Fe₃PtNi₄ in #12 ((010)-plane biaxial strain: -4.5%) was studied in PET-OMat-S (machine-learned potential), where its strain energy per atom equals 31.98 meV atom⁻¹ and its average in-plane stress (σ_xx + σ_yy)/2 (tensile > 0) equals -9.446 GPa. Within PET-OMat-S+D3(BJ) (machine-learned potential), Sn₆Ge₅Si₅ in #156 ((0001)-plane biaxial strain: -1%) is found to have a strain energy per atom of 1.840 meV atom⁻¹ and an average in-plane stress (σ_xx + σ_yy)/2 (tensile > 0) of -1.147 GPa. Hf₂NiCu₃AlGa in #156 (+2.25% biaxial (0001) strain at constant perpendicular cell length) was studied in r²SCAN (remark: doubtful), where its strain energy per atom equals 15.78 meV atom⁻¹. Within PET-OMat-S+D3(BJ) (machine-learned potential), TiSn₂S₃Se₃ in #146 (+2% strain along the [112̄0] axis, no transverse cell relaxation) is found to have a strain energy per atom of 2.954 meV atom⁻¹ and a stress along the uniaxial loading direction (positive for tension) of 2.002 GPa. Within MACE-MPA-0 (machine-learned potential), Ru3Ni2Al5 in P2/m (+1.5% biaxial strain in the (001) plane, other dimensions held) is found to have a strain energy per atom of 7.461 meV atom⁻¹ and an average in-plane stress (σ_xx + σ_yy)/2 (tensile > 0) of 5.876 GPa. Within MACE-MPA-0 (machine-learned potential), Ti₅Cr in #65 (+1.5% shear deformation between [001] and [010]) is found to have a strain energy per atom of 0.390 meV atom⁻¹ and a stress in shear of 0.521 GPa. Within PET-OMat-S (machine-learned potential), HfTiCr4 in Pmma (-4.5% uniaxial strain along [100]) is found to have a strain energy per atom of 17.03 meV atom⁻¹ and a stress along the uniaxial loading direction (positive for tension) of -8.857 GPa. V₂MoSn in #40 ((010)-plane biaxial strain: -0.75%) was studied in PBEsol, where its strain energy per atom equals 1.780 meV atom⁻¹ and its average in-plane stress (σ_xx + σ_yy)/2 (tensile > 0) equals -2.393 GPa.